optB88-vdW run on V8Pt [I4/mmm], (101) surface, 11.4 Å film (remark: doubtful: it includes the strain energy of another functional's geometry) finished: surface energy = 2.95 J/m2
LDA run on NbAu₂(001) surface [#63], thickness t = 9.6 Å (remark: doubtful: it includes the strain energy of another functional's geometry) finished: surface energy = 1.53 J/m2